Computed values

When Pd2Se3 (Cmcm, no. 63) is calculated with r²SCAN+rVV10, the hole mass (along a) is 0.26 m_e, the hole mass (along b) is 2.5 m_e and the hole mass (along c) is 6.5 m_e.
We ran r²SCAN+rVV10 on Fr3Sn2Br7 (I4/mmm) and found that its hole mass (in the ab plane) is 0.10 m_e.